DFT results

β-Ga2O3:La (C2/m, [La] = 6.3×10²⁰ cm⁻³, on 1.67% of Ga sites), neutral dopant in a periodic supercell, site coordinated by 6 O, undoped r2SCAN lattice parameters, without SOC | TASK on r2SCAN geometries (remark: not checked against measurements) | doping-induced shift of the lowest sublevel of the split valence band edge: -0.135 eV | VBM spectral weight (lowest split component): 9 % | energy shift upon doping of the second-lowest component of the split valence band maximum: 0.013 eV | SW of the 2nd-lowest VBM sublevel: 86 %